Formula  Method  Remark  Mean coordination by solid-angle shells  Mean bond length by solid-angle shells [Å]
amorphous Co57B31Sc12  DFT-r2SCAN  a learned potential made the glass; the density missed its lab check  11.635  2.422
a-Fe-Co-Ta-Zr (15 at.% Co, 10 at.% Ta and 6 at.% Zr, balance Fe)  DFT-r2SCAN  a learned potential made the glass; the density missed its lab check  12.680  2.653
amorphous Ti49W33Zr18  DFT-r2SCAN  a learned potential made the glass; the density missed its lab check  12.500  2.949
a-Fe-B-Mo (28 at.% B and 13 at.% Mo, balance Fe)  DFT-r2SCAN  a learned potential made the glass; the density missed its lab check  11.800  2.462
a-Co-B-P-Sc (30 at.% B, 9 at.% P and 6 at.% Sc, balance Co)  DFT-r2SCAN  a learned potential made the glass; the density missed its lab check  11.190  2.371
a-Fe-B-Ta (35 at.% B and 10 at.% Ta, balance Fe)  DFT-r2SCAN  a learned potential made the glass; the density missed its lab check  11.555  2.421
amorphous Ni68Si24Zr8  DFT-r2SCAN  a learned potential made the glass; the density missed its lab check  12.037  2.539
a-Co-Y-B (22 at.% Y and 10 at.% B, balance Co)  DFT-r2SCAN  a learned potential made the glass; the density missed its lab check  11.540  2.69
amorphous Zr38Nb35Ti27  DFT-r2SCAN  a learned potential made the glass; the density missed its lab check  12.537  3.061
a-Zr-Ti-Ni (34 at.% Ti and 25 at.% Ni, balance Zr)  DFT-r2SCAN  a learned potential made the glass; the density missed its lab check  12.320  2.936
a-Co-Ga-Zr (20 at.% Ga and 12 at.% Zr, balance Co)  DFT-r2SCAN  a learned potential made the glass; the density missed its lab check  12.285  2.627
a-Co-B-Zr-Fe (24 at.% B, 13 at.% Zr and 8 at.% Fe, balance Co)  DFT-r2SCAN  a learned potential made the glass; the density missed its lab check  11.800  2.488
a-Co-B-Y (26 at.% B and 14 at.% Y, balance Co)  DFT-r2SCAN  a learned potential made the glass; the density missed its lab check  11.320  2.513
a-Fe-P-Y (17 at.% P and 16 at.% Y, balance Fe)  DFT-r2SCAN  a learned potential made the glass; the density missed its lab check  11.640  2.726